DFT results

formula, case, functional, remark, threshold recoil energy [eV], Eth(recoil)/E_removal(frozen atoms)
"(-111) surface of monoclinic HfO2, originally clean, then F-substituted (O replaced by 2 F, 0.8 per nm²)", "recoil ejection of F from the surface, kick along the outward normal to the F atom, which has 3 F-Hf bonds to the surface and is outermost, 1.31 nm² cell at 0 K", r2SCAN molecular dynamics, "not checked against measurements; it probably comes clear as an ion, and the cost of making it neutral is counted", 7.77, 1.11